{"compound": "CO adsorbed on Rh(111) precovered with 9.9 AlCl per nm²", "system": "1.01 nm² cell", "method": "r²SCAN+rVV10//rev-vdW-DF2", "remark": "the same calculation in rev-vdW-DF2 missed its lab check on clean surfaces; the layer rearranges into a higher form than its reference, and a lower one may exist; an adsorbed state may be short-lived; the slab's lower magnetic state isn't used", "Ead (negative = bound) [eV]": -0.68, "change in adsorption energy relative to the clean surface (positive = weaker binding) [eV]": 1.62}
{"compound": "EtSH adsorbed on bare monoclinic HfO2(-111)", "system": "coverage 0.76 per nm², intact", "method": "ωB97M-V//r²SCAN+rVV10", "remark": "not checked against measurements; at best metastable, as a reacted form is lower in r2SCAN+rVV10", "energy of adsorption, negative when adsorption is favorable [eV]": -1.15}
{"compound": "NH2 on Ge(100)-(2×1) bearing an OH–H pair on every dimer in the same-side (non-alternating) arrangement along the row", "system": "coverage 0.78 per nm², intact", "method": "r²SCAN+rVV10", "remark": "not checked against measurements; at best metastable, as a reacted form is lower in r2SCAN+rVV10; a bond of the surface opens", "energy of adsorption, negative when adsorption is favorable [eV]": -1.60}
{"compound": "PCl3 adsorbed on bare Ir(111)", "system": "coverage 0.98 per nm², intact", "method": "vdW-DF2", "remark": "the same calculation in r2SCAN+rVV10 missed its lab check; at best metastable, as a reacted form is lower in r2SCAN+rVV10", "energy of adsorption, negative when adsorption is favorable [eV]": -1.27}
{"compound": "SiH(NMe2)3 adsorbed on Si(111), with one H on each top Si atom", "system": "coverage 0.87 per nm², intact", "method": "r²SCAN+rVV10", "remark": "not checked against measurements", "energy of adsorption, negative when adsorption is favorable [eV]": -0.49}
{"compound": "AlCl3 adsorbed on amorphous SiO2 with 4.1 OH per nm²", "system": "coverage 0.69 per nm², intact", "method": "ωB97M-V//r²SCAN+rVV10", "remark": "the same calculation in r2SCAN+rVV10 missed its lab check; one small patch, and a learned potential made the glass; counts from the monomer, though the vapour can be largely dimers; the surface is metastable, as it has a lower form", "energy of adsorption, negative when adsorption is favorable [eV]": -1.76}
{"compound": "acetylacetone (enol) adsorbed on fluorinated bixbyite Y2O3(111), with 3.1 bridging F per nm²", "system": "coverage 0.52 per nm², intact", "method": "rev-vdW-DF2//r²SCAN+rVV10", "remark": "not checked against measurements; at best metastable, as a reacted form is lower in r2SCAN+rVV10", "energy of adsorption, negative when adsorption is favorable [eV]": -1.27}
{"compound": "hexafluoroacetylacetone (enol) adsorbed on bare Co(0001)", "system": "coverage 0.68 per nm², intact", "method": "r²SCAN+rVV10", "remark": "this method missed its lab check", "energy of adsorption, negative when adsorption is favorable [eV]": -1.90}
{"compound": "HCl on Cl-precovered Mo(110) (8.0 Cl/nm²)", "system": "1.12 nm² cell", "method": "r²SCAN+rVV10//rev-vdW-DF2", "remark": "the same calculation in rev-vdW-DF2 missed its lab check on clean surfaces", "Ead (negative = bound) [eV]": -0.21}
{"compound": "HfCl4 on amorphous Al2O3 with 7.2 OH/nm²", "system": "coverage 0.90 per nm², intact", "method": "HSE06-D3//r²SCAN+rVV10", "remark": "not checked against measurements; one small patch, and a learned potential made the glass; the surface is metastable, as it has a lower form; a bond of the surface opens", "energy of adsorption, negative when adsorption is favorable [eV]": -2.77}
{"compound": "AlH2Cl on the Al/Ni-terminated (110) surface of NiAl", "method": "RPBE//rev-vdW-DF2", "remark": "the same calculation in rev-vdW-DF2 missed its lab check", "Ead (negative = bound) [eV]": -1.42, "formation energy E_f with respect to solid aluminum and gaseous HCl and H2 [eV]": -1.62}
{"compound": "AlF2I on the Al/Co-terminated (110) surface of CoAl", "method": "r²SCAN+rVV10//rev-vdW-DF2", "remark": "the same calculation in rev-vdW-DF2 missed its lab check; a pose with a barely broken bond is lower; some starts fell apart, so it may be short-lived; the slab's lower magnetic state isn't used", "Ead (negative = bound) [eV]": -2.08, "E_f (vs. Al(s), HF(g), HI(g), H2(g)) [eV]": -5.55}
{"compound": "Ti(C6H6)2 on the N/Ti-terminated (100) surface of TiN", "method": "RPBE//rev-vdW-DF2", "remark": "the same calculation in rev-vdW-DF2 missed its lab check", "Ead (negative = bound) [eV]": 0.44, "formation energy E_f with respect to solid titanium and gaseous CH4 and H2 [eV]": 14.88}
{"compound": "AlMeCl2 adsorbed on bare monoclinic ZrO2(-111)", "system": "coverage 0.75 per nm², intact", "method": "r²SCAN+rVV10", "remark": "not checked against measurements; counts from the monomer, though the vapour can be largely dimers", "energy of adsorption, negative when adsorption is favorable [eV]": -3.33}
{"compound": "PO(OMe)3 adsorbed on bare Cu(111)", "system": "coverage 1.14 per nm², intact", "method": "r²SCAN+rVV10", "remark": "this method missed its lab check", "energy of adsorption, negative when adsorption is favorable [eV]": -1.06}
{"compound": "HBr on the hydroxylated (111) surface of cubic bixbyite In2O3, 3.4 bridging OH nm⁻²", "system": "coverage 0.56 per nm², intact", "method": "r²SCAN+rVV10", "remark": "not checked against measurements; at best metastable, as a reacted form is lower in r2SCAN+rVV10", "energy of adsorption, negative when adsorption is favorable [eV]": -0.37}
{"compound": "benzotriazole adsorbed on bare W(110)", "system": "coverage 0.88 per nm², intact", "method": "vdW-DF2", "remark": "the same calculation in r2SCAN+rVV10 missed its lab check", "energy of adsorption, negative when adsorption is favorable [eV]": -1.42}
{"compound": "ZrCl4/anatase-TiO2(101), clean surface", "system": "coverage 0.86 per nm², intact", "method": "ωB97M-V//r²SCAN+rVV10", "remark": "not checked against measurements", "energy of adsorption, negative when adsorption is favorable [eV]": -2.76}
{"compound": "cyclo-C(CH2)CHCHCHCH adsorbed on the Al/Sc-terminated Al3Sc(111) surface", "method": "r²SCAN+rVV10//rev-vdW-DF2", "remark": "the same calculation in rev-vdW-DF2 missed its lab check", "Ead (negative = bound) [eV]": -2.62, "reaction energy of formation from gaseous CH4 and gaseous H2 [eV]": 6.22}
{"compound": "CH3CH(CH3)NCHCH3 adsorbate on CoSi2(111), Si-terminated", "method": "rev-vdW-DF2", "remark": "this method missed its lab check", "Ead (negative = bound) [eV]": -1.26, "formation energy E_f with respect to gaseous CH4, NH3 and H2 [eV]": 3.26}
{"compound": "Ru(chd)(CO)3 adsorbed on Ru(0001) precovered with 5.0 O per nm²", "system": "1.59 nm² cell, chd: 1,3-cyclohexadiene", "method": "rev-vdW-DF2", "remark": "this method missed its lab check on clean surfaces", "Ead (negative = bound) [eV]": -3.00, "change in adsorption energy relative to the clean surface (positive = weaker binding) [eV]": 0.74}
{"compound": "(benzene)(1,3-cyclohexadiene)ruthenium adsorbed on β-Si3N4(0001) with 6.0 NH2 and 6.0 NH per nm²", "system": "coverage 0.67 per nm², intact", "method": "r²SCAN+rVV10", "remark": "not checked against measurements", "energy of adsorption, negative when adsorption is favorable [eV]": -0.68}
{"compound": "HCl on Si0.5Ge0.5(100) whose Si–Ge dimers carry OH on Si and H on Ge, alternating sides along the row", "system": "coverage 0.82 per nm², intact", "method": "RPA@PBEsol//r²SCAN+rVV10", "remark": "not checked against measurements; one random arrangement of the alloy", "energy of adsorption, negative when adsorption is favorable [eV]": -0.36}
{"compound": "PH3 adsorbed on bare β-Mo2N(001)", "system": "coverage 0.69 per nm², intact", "method": "r²SCAN+rVV10", "remark": "this method missed its lab check; the surface is metastable, as it has a lower form; at best metastable, as a reacted form is lower in r2SCAN+rVV10", "energy of adsorption, negative when adsorption is favorable [eV]": -1.29}